| Compound | Space group | System | Theory | Result |
|---|---|---|---|---|
| Hf6MoAl | I4/mmm | (100) surface, 4.5 Å film | DFT (r2SCAN) | density of states within about 0.2 eV of the Fermi energy 1.008 states/eV per atom |
| Nb₂Cr₃Al | R3̄m, #166 | neutral Al-on-Nb antisite (AlNb), 24-atom cell | DFT (r2SCAN) | density of states within about 0.4 eV of the Fermi energy 0.713 states/eV per atom |
| Ir₃Rh | P6₃/mmc, #194 | - | PBEsol+DMFT | maximum long-time d-shell magnetic moment in the paramagnetic phase 0.100 μB; highest instantaneous on-site magnetic moment of the d electrons 1.294 μB; quasiparticle mass enhancement factor m*/m_b 1.040 |
| Nb₅W₂Mo₅ | C2/m, #12 | Nb-site Ta (TaNb) (next to 6 Mo, 6 Nb and 2 W), 1 in 15 | PET-OMAD-S (machine-learned potential) | ΔE_sub -0.1 eV |
| Cd₃Hg₄STe₆ | Cm, #8 | - | DFT (r2SCAN) | heat of formation -0.4 eV/atom |
| HfTi2C2N | P3m1 | - | r²SCAN+rVV10+SOC | density of states within about 0.4 eV of the Fermi energy 0.208 states/eV per atom |
| MoPd₂ | R3̄m, #166 | (0001) surface plane, 13.5 Å film | hybrid DFT (HSE06) | density of states within about 0.2 eV of the Fermi energy 0.829 states/eV per atom |
| 1T-VS2 | P-3m1 | Al substituting for V, 11.1% Al | r²SCAN+D3(BJ) | density of states within about 0.4 eV of the Fermi energy 0.444 states/eV per atom; spin polarization near the Fermi level 68.35 %; total magnetization of the cell 7.154 μB; max. atomic spin moment m_s 1.181 μB |
| Ca3Pt4Zn7 | P-1 | - | DFT (r2SCAN) | cell length a 4.284 Å; unit-cell parameter b 8.046 Å; c lattice constant 8.303 Å |
| ZnAl₂O₄ spinel | Fd3̄m, #227 | Zn-site Ru (RuZn), 1 in 4 | hybrid DFT (HSE06) | cell length a 8.153 Å; average bond length at the dopant site (4 nearest neighbors) 2.066 Å; relative change in mean atomic volume 2.725 % |
| Ir₃Sn₄ | R3̄m, #166 | (101̄1) surface plane, 3.6 Å film | rev-vdW-DF2 | density of states within about 0.2 eV of the Fermi energy 0.698 states/eV per atom |
| ZrGeSSe₃ | Cmc2₁, #36 | Zr-site Sc (ScZr), 1 in 6 | r²SCAN+D3(BJ) | cell length a 3.700 Å; unit-cell parameter b 14.79 Å; c lattice constant 10.44 Å; average bond length at the dopant site (8 nearest neighbors) 2.748 Å; relative change in mean atomic volume -0.493 % |
| Ti2NbB4 | Immm | neutral Ti vacancy, 35-atom cell | HISS | density of states within about 0.4 eV of the Fermi energy 0.241 states/eV per atom |
| B₂CS | I4̄2d, #122 | - | DFT (r2SCAN) | orientationally averaged effective hole mass (harmonic average) 0.327 m₀ |
| Hf2TaS4Se2 | C2/m | sheet, 3 layers | DFT (LDA) | density of states within about 0.2 eV of the Fermi energy 0.345 states/eV per atom |
| beta-Si₃N₄ | P6₃/m, #176 | neutral N vacancy (VN) (site 1 of 2), 28-atom cell | mBJ | total magnetization of the cell 1 μB; max. atomic spin moment m_s 0.111 μB |